First-principles data

At the r2SCAN level, the (021) surface of Hf2CuSi4 in Cmcm shows a WF of 4.6 eV.
At the r2SCAN level, orthorhombic AuSi(010) surface in Pnma shows a WF of 4.7 eV.
At the r2SCAN level, rhombohedral GdY2Ni9(01-12) surface in R-3m shows a WF of 3.7 eV.
At the r2SCAN level, the (211) surface of SrAu3Ga4 in P4/mmm shows a WF of 3.6 eV.
According to r2SCAN, monoclinic Sr2Ir2In(110) surface in C2/c has a WF of 2.3 eV.
According to r2SCAN, the (021) surface of Pr2Rh2Cu in Cmce has a WF of 2.5 eV.
At the r²SCAN+rVV10 level, cubic Li2PdIn(110) surface in F-43m shows a WF of 3.9 eV.
At the r2SCAN level, hexagonal Y3GeN2(21-30) surface in P63/mmc shows a WF of 2.5 eV.
According to r²SCAN+rVV10, monoclinic Ba2Rh2Sn(110) surface in C2/c has a WF of 2.2 eV.
At the r2SCAN level, triclinic Fe7Co4Ga(20-1) surface in P-1 shows a WF of 4.9 eV.
According to r²SCAN+rVV10, trigonal Cs6HgO2(10-12) surface in P-31m has a WF of 1.7 eV.
At the r2SCAN level, the (101) surface of VCo4Ga3 in I4/mmm shows a WF of 4.5 eV.
According to r2SCAN, the (20-1) surface of Zr2FeNi6 in C2/m has a WF of 4.1 eV.
At the r²SCAN+rVV10 level, the (10-11) surface of InSn2Te3 in P-3m1 shows a WF of 4.3 eV.
At the r2SCAN level, the (061) surface of MAB phase Mn2AlB2 in Cmmm shows a WF of 4.4 eV.
At the r2SCAN level, tetragonal Fe4CoSi(102) surface in P4/mmm shows a WF of 4.4 eV.
According to r2SCAN, tetragonal CaAg2Si2(110) surface in I4/mmm has a WF of 3.9 eV.
At the r2SCAN level, orthorhombic Ca2Pd2Bi(100) surface in Fdd2 shows a WF of 3.3 eV.
According to r2SCAN, the (110) surface of Y3BC3 in P4/mmm has a WF of 3.1 eV.
At the r²SCAN+rVV10 level, tetragonal Tb2MgNi2(210) surface in P4/mbm (ISPIN = 1) shows a WF of 3.1 eV.
At the r2SCAN level, orthorhombic SrPtSn(100) surface in Pnma shows a WF of 2.4 eV.
According to r²SCAN+rVV10, CrB-type WB(010) surface has a WF of 4.6 eV.
At the r2SCAN level, rhombohedral Th2PbC(10-17) surface in R-3m shows a WF of 3.2 eV.
According to r2SCAN, the (111) surface of Zr in Fm-3m has a WF of 4.3 eV. As measured, Zr (hcp, P63/mmc) has a work function of 4.1 eV (298.15 K).
According to r2SCAN, tetragonal Pd3Pt2(001) surface in I4/mmm has a WF of 5.0 eV.
At the r2SCAN level, the (110) surface of fluorite-type PtGa2 in Fm-3m shows a WF of 4.7 eV.
At the r2SCAN level, tetragonal Sc4OsPt3(118) surface in P4/mmm shows a WF of 3.5 eV.
At the r²SCAN+rVV10 level, tetragonal BiSc2O2(001) surface in I4/mmm shows a WF of 5.4 eV.
According to r2SCAN, monoclinic Ca2Au7Al3(100) surface in P2/m has a WF of 4.1 eV.
At the r²SCAN+rVV10 level, monoclinic Tl5Hg2Te5(11-2) surface in C2/m shows a WF of 4.6 eV.
At the r2SCAN level, Heusler Ru2FeSn(311) surface shows a WF of 4.3 eV.
At the r2SCAN level, orthorhombic HoIrSi2(111) surface in Cmcm shows a WF of 4.3 eV.